Computed values

| crystal | symmetry | case | theory | remark | result |
|---|---|---|---|---|---|
| Ba$_2$Mg$_6$Ge$_3$ | #157 | neutral interstitial N atom ($\mathrm{N_{i}}$), 33-atom cell | optB88-vdW | - | electronic DOS in a window of about ±0.4 eV centered on the Fermi energy 0.343 states/eV per atom |
| TaNbAsP | #1 | Sn incorporated on the P sublattice ($\mathrm{Sn_{P}}$) (next to 2 Nb and 4 Ta), 1 in 12 | r2SCAN | - | energy of substitution 3.4 eV |
| TiIrCoAl | #216 | Mn incorporated on the Ir sublattice ($\mathrm{Mn_{Ir}}$), 1 in 8 | r²SCAN+rVV10 | doubtful: it includes the strain energy of another functional's geometry | energy of substitution 2.0 eV |
| SrBi$_2$Al$_2$O$_7$ | #155 | Si incorporated on the Bi sublattice ($\mathrm{Si_{Bi}}$), 1 in 8 | r2SCAN | - | total spin moment per cell 1 Bohr magnetons; largest single-site spin moment (m$_{max}$) 0.107 Bohr magnetons |
| WIr$_2$Al(110) slab | #123 | 6.0 Å film | HSE12s+SOC | - | electron work function 4.9 eV |
| Cd3Hg2S3Se2 | C2 | (100) surface, 18.8 Å film | HSEsol | - | theoretical lowest direct band-gap energy E$_{dir}$ 1.507 eV |
| Mg4ZnSe5 | R3m | - | PET-OMat-S (machine-learned potential) | - | formation energy -1.1 eV atom⁻¹ |
| CuC$_4$N$_2$H$_4$Cl$_2$ | - | freestanding sheet | LDA | - | ionization potential (IP) 5.6 eV |